alpha-cristobalite SiO2(101) with mixed OSiMe3/OH termination (2.4 and 2.4 groups/nm², respectively), band of the rock of CH3 bonded to Si (mixed with the antisymmetric Si-C stretch of CH3 bonded to Si; motion of the slab's own bonds; the 2nd highest in wavenumber of 3 such; 5 modes per cell) at the reacting site after the step O-H* + HfCl4 → O-HfCl3* + HCl, in-plane cell area of 1.6 nm² | r2SCAN+rVV10 (remark: one of several forms of this termination; the product may have lower forms; less sure, as it couples to atoms that were held) | share of the named motion in the band 67 %